Computed values

An N atom (bonded to 3 C and Al) of intact adsorbed AlH3(NEtMe2) on OH-terminated α-cristobalite SiO2(101) bearing 4.9 single Si–OH groups per square nanometer (0.61 nm⁻² coverage) was studied in HSE06 ΔSCF on r²SCAN+rVV10 geometries (remark: not checked against measurements), where its core-level N 1s binding-energy shift (relative to N bonded to 3 C and Al in gaseous AlH3(NEtMe2)) equals -0.51 eV. Within r²SCAN ΔSCF on r²SCAN+rVV10 geometries, an N atom (in C6H18HfN3; bonded to 2 C and Hf; N-C 1.45 Å, N-Hf 2.02 Å) of the adsorbed product of the step N-H* + Hf(NMe2)4 → N-Hf(NMe2)3* + HNMe2 on amorphous Si3N4 with 4.3 NH2 and 4.3 NH per nm² (coverage 0.86 per nm²) (remark: not checked against measurements; one small patch, and a learned potential made the glass; the surface is metastable, as it has a lower form; the product may have lower forms) is found to have a N 1s binding energy shift relative to N bonded to 2 C and one Hf in gas-phase TDMAH of -0.75 eV, an initial-state N 1s binding energy shift (vs. N bound to 2 C and Hf in gaseous TDMAH) of 0.19 eV and a final-state contribution to the N 1s binding energy shift relative to N bonded to 2 C and Hf in gas-phase Hf(NMe2)4 of -0.94 eV. An N atom (bonded to 2 C) of intact adsorbed 1,2,4-triazole on HfO2 (amorphous, 6.7 surface OH per nm²) (0.84 nm⁻² coverage) was studied in PBEsol ΔSCF on r²SCAN+rVV10 geometries (remark: not checked against measurements; one small patch, and a learned potential made the glass), where its core-level N 1s binding-energy shift (relative to N bonded to 2 C in gaseous triazole) equals -0.93 eV. A Zr substitutional on Al in aluminum nitride (AlN) (charge +1, atom: N with 4 Al at 1.91 to 1.96 Å and 1 Zr at 2.91 Å, 2.9 Å from the defect) was studied in r²SCAN ΔSCF (remark: such values missed their lab check), where its binding-energy shift of the N 1s photoemission peak from its position in the defect-free material equals 0.79 eV, its N 1s initial-state CLS vs. defect-free bulk equals 0.93 eV and its screening contribution to the N 1s binding-energy shift with respect to the pristine crystal equals -0.14 eV.